regular Al-Sn bond near the interface of an amorphous Al₂O₃ film on SnO(001), 0.7 Å into the SnO from interface 1, total charge 0, reaction: Al-Sn + HF → Al-F + H-Sn / r2SCAN+rVV10 (remark: one path at one site in one model; may include a change elsewhere in the stack; the end differs between HSE06 and r2SCAN; not checked against measurements) / energy of the final state relative to the neutral site alone and HF in the gas: -0.47 eV